Calculated properties

r2SCAN meta-GGA gives Cu2S3 (Fdd2, no. 43) a density ρ of 4.137 g/cm3, an average nearest-neighbor distance ⟨dNN⟩ of 2.223 Å, a lattice parameter a of 10.24 Å, a lattice parameter b of 15.30 Å, a lattice constant c of 4.577 Å and an average Cu-site bond length (3 nearest neighbors) of 2.267 Å.
rVV10 gives Pt3S4Se2 (C2/m) a maximum zone-centre phonon frequency ω_max of the modelled cell of 315.7 cm-1.
DFT-LDA gives ZnCuPdLa (R3m, no. 160) an electronic DOS in a window of about ±0.2 eV centered on the Fermi energy of 0.599 states/eV per atom and an average Fermi velocity of 4.869 10⁵ m/s.
MACE-MPA-0 (machine-learned potential) predicts that AgSrO2 (C2/m, no. 12) has an average volume per atom of 16.1 A^3/atom.
SCAN+rVV10 gives zinc orthostannate (Zn2SnO4) (I4_1/amd, no. 141) (under 9 GPa) an average volume per atom of 10.0 A^3/atom.
In the lab, ZrSiO4 (body-centred tetragonal, I41/amd) shows a band gap of 6.5 eV (approximate). HISS gives reidite (zirconium silicate) (I4_1/a, no. 88) a calculated bandgap of 6.94 eV.
HSE06 hybrid DFT gives Cu3Li (Pm-3m, no. 221) (+3.6% [110]/[001] shear strain) a calculated bandgap of 0.00 eV.
GGA-PBEsol predicts that K2PbSnBi2 (P3m1) has an average volume per atom of 38.3 A^3/atom.
GGA-PBEsol gives Cd4Zn2SeTe5 (P3m1, no. 156) (biaxially strained by +3% in the (0001) plane) an average volume per atom of 32.1 A^3/atom.
MACE-MPA-0 (machine-learned potential) predicts that CdAg2GeSeSTe2 (Cm, no. 8) has an average volume per atom of 29.3 A^3/atom.
MS-B86bl gives In2ZnLa3 (P4/mmm, no. 123) a ΔEf of -0.49 eV atom⁻¹.
r2SCAN meta-GGA predicts that Au3AsTe4 (I-42m) has an average volume per atom of 30.7 A^3/atom.
GGA-PBEsol gives MoZr2HfN4 (P3m1, no. 156) a lowest optical phonon frequency at Γ (imaginary shown as negative) of -45.34 cm-1.
HSE06 hybrid DFT predicts that L10 FeNi (-3% [100] uniaxial strain) has a calculated bandgap of 0.00 eV.
GGA-PBEsol gives Sn3ZnLi2Ti6 (C2/m, no. 12) a Zn–neighbour distance averaged over the 12 closest atoms of 2.872 Å and a Li–neighbour distance averaged over the 12 closest atoms of 2.876 Å.
GGA-PBEsol gives Sc3Pd2Au (P4/mmm) a bulk resistivity × MFP, c direction of 9.479 10⁻¹⁶ Ω m².
GFN1-xTB (tight binding) predicts that zinc-blende aluminum phosphide (+2% [110] uniaxial strain) has an E(ε) − E(0) of 2.432 meV atom⁻¹ and a uniaxial stress (tension positive) of 1.803 GPa.
HSE06 hybrid DFT predicts that CuSr (Cmcm, no. 63) has an electronic DOS in a window of about ±0.2 eV centered on the Fermi energy of 0.463 states/eV per atom and an average Fermi velocity of 5.931 10⁵ m/s.
GGA-PBEsol predicts that Co2MgP2 (I4/mmm, no. 139) (remark: without LO-TO splitting) has a maximum zone-center phonon frequency (no LO-TO splitting) of 525 cm-1.
PBEsol+DMFT gives RuNa2O2Cl4 (I4/mmm, no. 139) a calculated bandgap of 1.35 eV.
PET-MAD-S 1.6 (machine-learned potential) predicts that AlGa5P3N3 (P3m1, no. 156) has a ΔEf of -0.37 eV atom⁻¹.
WC predicts that AgYSSe (Cmm2, no. 35) (+1.5% [010] uniaxial strain) has a calculated bandgap of 0.81 eV.
GGA-PBEsol gives GaAl3N3P (Cm) (+3% biaxial strain in the (010) plane, other dimensions held) (remark: without LO-TO splitting) a maximum zone-center phonon frequency (no LO-TO splitting) of 607 cm-1.
HSE06 hybrid DFT predicts that Cs2KRbSe2 (P-4m2) (remark: doubtful) has a mh* (harmonic average over directions) of 2.189 m0.
GGA-PBEsol predicts that CaRhNiSi2 (I-4m2) has a C33 of 198.9 GPa, a C44 of 79.11 GPa, a νH of 0.284, a polycrystalline longitudinal sound velocity of 6.147 km/s, a polycrystalline shear wave velocity of 3.374 km/s and a Debye characteristic temperature from elastic data of 448.5 K.
DFT-LDA predicts that AgCu5 (P4/mmm) (at 10 GPa) has an electronic DOS in a window of about ±0.2 eV centered on the Fermi energy of 0.289 states/eV per atom.
GFN1-xTB (tight binding) gives AgBrCl (P2_1/m, no. 11) ([010] axis strained by +2%, remaining dimensions unchanged) (remark: doubtful: it relaxed to a cell whose proportions differ from the given one's by over 8%) an electronic DOS in a window of about ±0.2 eV centered on the Fermi energy of 0.843 states/eV per atom, an E(ε) − E(0) of 2.721 meV atom⁻¹ and a uniaxial stress (tension positive) of 1.157 GPa.
DD-r²SCANH+SOC gives PtSn2HfS8 (C2/m, no. 12) (biaxially strained by -3% in the (100) plane) a calculated bandgap of 1.68 eV.
GGA-PBEsol predicts that MgZn2S3 (R3m) (on the lattice of CdZn2S3) has an average nearest-neighbor distance ⟨dNN⟩ of 2.364 Å and an average Mg-site bond length (4 nearest neighbors) of 2.437 Å.
r2SCAN meta-GGA gives NaKCsH2F (I4mm, no. 107) an average volume per atom of 22.6 A^3/atom.
PET-OMat-S (machine-learned potential) predicts that Al6GaSb7 (R3m, no. 160) has a GH of 27.96 GPa, a Young's modulus (Voigt–Reuss–Hill average) of 70.38 GPa, a C11 of 90.87 GPa, a C12 of 30.25 GPa, a C13 of 24.62 GPa and a C33 of 96.84 GPa.
GGA-PBEsol predicts that Na2RbCs3Sb2 (P3m1, no. 156) has a GH of 7.63 GPa, a Young's modulus (Voigt–Reuss–Hill average) of 18.94 GPa, a C11 of 25.22 GPa, a C12 of 8.55 GPa and a C13 of 7.06 GPa.